W at the Σ5 (310)[001] symmetric tilt grain boundary in fcc Cu, 1.24 solute atoms per nm² / RPBE (remark: the same calculation in r2SCAN missed its lab check) / segregation energy at the most stable site, relative to the most stable site in bulk Cu (negative = bound) -0.45 eV
Ru (P6<sub>3</sub>/mmc, hexagonal), isolated 2.35 nm thick (10-10) slab, 20 atomic layers thick, outermost Ru layer on each side 0.78 Å from the subsurface layer before relaxation / RPBE on rescaled r2SCAN geometries (remark: not checked against measurements) / energy per atom relative to the bulk crystal at 0 K 0.201 eV atom⁻¹ / energy relative to bulk, normalised to the nominal surface area (T = 0 K) 2.73 J m-2
tetragonal (P42/nmc) Hf0.5Zr0.5O2 with La on 12.5% of the cation sites and compensating vacancies on 3.12% of the O sites, stress-free, one quasi-random Hf14Zr14La4O62 cell / LDA (remark: the same calculation in r2SCAN+rVV10 missed its lab check; the tetragonal cell is distorted, and is tetragonal only on average) / total energy relative to the ferroelectric orthorhombic phase (Pca21) -42.0 meV per formula unit
electron-induced fragmentation of a free Al(O<sub>2</sub>CH)<sub>2</sub> molecule into Al(O<sub>2</sub>CH) + O<sub>2</sub>CH⁺ + 2e⁻ with the ion in a rearranged structure / PBE0-D3(BJ)//ωB97X-D3(BJ) (remark: not checked against measurements) / 0 K thermochemical threshold energy 11.48 eV
Si(001)-(2×1), bare except at the reaction site, reaction H* + H* → H2(g) (recombinative desorption) at neighbouring atoms of two dimers in one row (Si-H and Si-H), periodic surface cell, 2.36 nm² / transition-state theory on r2SCAN+rVV10 (remark: this method missed its lab check on barriers; a bare dimer is flat rather than buckled in some state; the reference surface relaxed to a lower form) / log10 of k in 1/s for the activated step at a temperature of 400 °C -2.6 / log10 of k in 1/s for the activated step at a temperature of 600 °C 1.3 / log10 of k in 1/s for the activated step at a temperature of 800 °C 3.7 / log10 of k in 1/s for the activated step at a temperature of 1000 °C 5.3
Si0.5Ge0.5(100), with OH on each dimer's Si and H on its Ge, on alternate sides of the row, reaction OH* + BuSH → SBu* + H2O (BuSH = butanethiol), 1.22 nm² cell / r2SCAN+rVV10 (remark: this method missed its lab check on barriers; one random arrangement of the alloy) / energy barrier with respect to the adsorbed state 1.36 eV / E<sub>TS</sub> relative to the separated reactants 0.67 eV
the gas-phase ligand exchange Al(CH3CH(CH3)O)(CH3)2 + BH3 → AlH(CH3CH(CH3)O)(CH3) + BH2CH3 / ωB97X-D3(BJ) / Al–C interatomic distance for the bond that reacts in the first reactant 1.95 Å / BO_Mayer(Al–C) of the reacting bond in reactant 1 1.08 / Al partial charge in the first reactant (Hirshfeld scheme) 0.61 e / length of the reacting B–H bond in the second reactant 1.20 Å / MBO(B–H) for the reacting bond in the second reactant 0.98 / Hirshfeld (stockholder) charge of boron in the second reactant 0.18 e
F interstitial at the (011) twin boundary of C54-type TiSi<sub>2</sub>, A = 1.13 nm² per solute, unit cell set with c > b > a / GGA-PBEsol (remark: not checked against measurements) / interstitial segregation energy from bulk TiSi<sub>2</sub> at the lowest-energy segregation site (negative if exothermic) -1.21 eV
Mo(NtBu)2(NMe2)2 adsorbed on bare Co(0001), non-dissociative adsorption, θ = 0.68 nm⁻² / rev-vdW-DF2 (remark: partly dissociated, with a bond stretched by over 18%) / shortest Mo-Co bond length between adsorbate and surface 2.28 Å
Al(acac) adsorbed on Rh(111), acac: acetylacetonate / rev-vdW-DF2 (remark: this method missed its lab check) / formation energy ΔE<sub>f</sub> with respect to solid aluminum and gaseous CH<sub>4</sub>, H<sub>2</sub>O and H<sub>2</sub> 1.77 eV
bare AlN(10-10), band of the Mo-O stretch of O bonded to Al and Mo (mixed with the Al-O stretch of O bonded to Al and Mo; one mode per cell) at the reacting site after the step MoO2Cl2 → MoO2Cl* + Cl*, supercell cross-section 0.9 nm² / GGA-PBEsol (remark: the product may have lower forms) / mean bond distance of the stretching bonds 1.832 Å
gaseous WO2Me2, name: dimethyldioxotungsten / CCSD(T)//ωB97X-D3(BJ) (remark: not checked against measurements) / VIE 11.06 eV / adiabatic ionisation energy 10.42 eV / EA_vert 0.63 eV / electron affinity E(optimized neutral) − E(optimized anion) 1.22 eV / vertical detachment energy of the anion 1.78 eV
RP Ba<sub>2</sub>ZrO<sub>4</sub>, (001) film at -2% biaxial strain, space group Cmce, the ideal Ruddlesden-Popper cell's axes a ≤ b, single domain at 0 K and fixed strain / LDA (remark: not checked against measurements) / secant permittivity along the film normal between ±1 MV/cm 22.5 / field-induced polarization perpendicular to the film at 1 MV/cm 1.90 μC cm⁻² / dielectric energy storage density under a field of 1 MV/cm perpendicular to the film 0.95 J/cm³
the reaction MoO2Cl* → MoO2* + Cl* on Si-terminated Mo5Si3(110) / r2SCAN+rVV10//rev-vdW-DF2 (remark: this method puts whole depositions too far uphill) / reaction energy with each species adsorbed separately 0.04 eV
dissociative ionization of gaseous GaH<sub>2</sub>Cl into GaH<sub>2</sub> + Cl⁺ + 2 e⁻ by electron impact / ωB97M-V//ωB97X-D3(BJ) (remark: not checked against measurements) / 0 K thermochemical threshold energy 17.54 eV
3-atom Sn cluster on the bare α-Al<sub>2</sub>O<sub>3</sub>(0001) surface, unreacted with the surface / GGA-PBEsol (remark: the same calculation in r2SCAN+rVV10 missed its lab check) / energy of the heaped or upright form less the flat-lying form 1.10 eV
vapor-phase conversion of Ga(CH<sub>3</sub>)<sub>3</sub> and SiCl<sub>4</sub> into Ga(CH<sub>3</sub>)<sub>2</sub>Cl and SiCl<sub>3</sub>CH<sub>3</sub> by exchange of ligands / transition-state theory with Eckart tunneling on r2SCAN-D4//ωB97X-D3(BJ) (remark: not checked against measurements) / decadic logarithm of the reaction rate constant in cm³ per molecule per second at 100 °C in the high-pressure limit -29.6 / decadic logarithm of the reaction rate constant in cm³ per molecule per second at 200 °C in the high-pressure limit -26.5 / decadic logarithm of the reaction rate constant in cm³ per molecule per second at 300 °C in the high-pressure limit -24.5 / decadic logarithm of the reaction rate constant in cm³ per molecule per second at 400 °C in the high-pressure limit -23.0
Si<sub>4</sub>O<sub>5</sub>N<sub>2</sub>-covered Si(001), Si atom (bonded to 1 O at 1.67 Å, 1 H at 1.73 Å, 1 N at 1.75 Å and 2 Si at 2.36 to 2.41 Å; bonded to the added H; 0.8 Å into the Si from the interface) at interstitial H (charge -1; 1.9 Å into the Si from the interface) in a stack / HSE (remark: one small model of the interface) / Si IAO charge (ground state) 0.91 e
monoclinic HfO2 (P21/c), W on Hf's site next to a vacancy of Hf, charge -2, atom: O with 1 W at 1.77 Å and 1 Hf at 2.13 Å, 1.8 Å from the defect / r²SCAN / ground-state Bader charge of O -1.01 e / defect-induced change in the Bader charge on oxygen 0.28 e
rupture of the Si–N bond of SiF<sub>3</sub>-N(SiH<sub>3</sub>)<sub>2</sub> (a molecular model of silicon nitride) by a water molecule aided by the H<sub>2</sub>PO<sub>4</sub>⁻ anion under aqueous conditions, 3 additional explicit water molecules, 1 M etchant, associative mechanism / B3LYP-D4/C-PCM (remark: this method missed its lab check; another path, with a much lower barrier, may be taken instead; ωB97M-V's Si-N barriers are far below those from measured etch rates) / free-energy increase ΔG at 25 °C between the two states identified by ωB97M-V as setting the barrier 52.1 kJ/mol
clean W(110), reaction Hf(NEtMe)4 → C12H31HfN4* + H* (by C-H scission; Hf(NEtMe)4 = tetrakis(ethylmethylamido)hafnium) at a full inhibitor layer of bis(dimethylamino)dimethylsilane (bound by SiMe2(NMe2)2 → SiC4H12N* + C2H6N*; 1.3 per nm²), simulation cell cross-section 1.48 nm² / r2SCAN+rVV10 (remark: an unconfirmed saddle) / Bader net atomic charge of the reacting W at the saddle point 0.03 e / Bader net atomic charge of the reacting C at the saddle point 0.46 e / Bader net atomic charge of the reacting H at the saddle point -0.33 e
bare TiN(100) versus amorphous SiO2 with 4.1 OH per nm², initial uptake of RuO4 after the inhibitor ethanethiol (100 Pa; a full layer wherever it stays), precursor at 10 Pa / transition-state theory on optB88-vdW//r2SCAN+rVV10 (no better than guessing on published processes) (remark: r2SCAN+rVV10 missed its lab check on sticking probabilities; first steps on ideal surfaces, not a film's selectivity; one patch of a glass that a learned potential made; the limits are for a further step that takes 1 s or no time; the slab has a lower form; this approach missed its lab check on selectivity; uptake on TiN(100) is rough) / lower limit of log10 of the uptake rate on TiN(100) over that on SiO<sub>2</sub> at 150 °C 10.1 / lower limit of log10 of the uptake rate on TiN(100) over that on SiO<sub>2</sub> at 250 °C 9.0 / lower limit of log10 of the uptake rate on TiN(100) over that on SiO<sub>2</sub> at 350 °C 8.2 / upper bound of the log10 uptake-rate ratio of TiN(100) to SiO<sub>2</sub> at 150 °C 22.2 / upper bound of the log10 uptake-rate ratio of TiN(100) to SiO<sub>2</sub> at 250 °C 21.1 / upper bound of the log10 uptake-rate ratio of TiN(100) to SiO<sub>2</sub> at 350 °C 20.3
the gas-phase reaction PH2(SMe) → PH2 + SMe / PBE0-D3(BJ) (remark: not checked against measurements) / BDE at 298 K 265.6 kJ/mol / entropy change of the reaction at 298 K and 1 bar 157 J/(mol K)
pristine (001) facet of monoclinic-phase WO<sub>3</sub>, ordered monolayer of the phosphonic acid C2H7O3P (R-PO(OH)2 → RPO3H* + H*, R = ethyl, H* on a surface anion), packing density 1.84 molecules/nm², 1 per supercell / rev-vdW-DF2 (remark: this kind of calculation missed its lab check; protons moved, so the layer isn't quite the equation's product) / z<sub>max</sub>(molecules) − z<sub>max</sub>(uncoated surface), excluding H atoms 2.1 Å